Crystal, System, Functional, Remark, Energy required for desorption of the etch product [eV]
5-coordinate surface site on α-AlF₃(01-12), "reaction Al(TMEDA)* + 3 F* → Al vacancy + AlF3(TMEDA)(g) (TMEDA = tetramethylethylenediamine) at a top Al atom (originally bonded to 5 F), 1.92 nm² supercell", ωB97M-V//r2SCAN+rVV10, not checked against measurements, 6.09
GaF3(01-12) with one added GaF3 unit, "reaction Ga(CH3)2* + F* → GaF(CH3)2(g) at the added Ga atom (originally bonded to 6 F), 2.01 nm² cell", rev-vdW-DF2//r2SCAN+rVV10, not checked against measurements; a state may be metastable, 2.29